| Crystal | Symmetry | Functional | Mean Bader atomic volume of calcium [Å³] | Mean Bader atomic volume of nickel [Å³] | Mean Bader atomic volume of germanium [Å³] | Mean Bader atomic volume of silicon [Å³] |
|---|---|---|---|---|---|---|
| trigonal Ca<sub>2</sub>Ni<sub>4</sub>GeSi | P-3m1 | r2SCAN meta-GGA | 14.4 | 16.9 | 20.6 | 19.6 |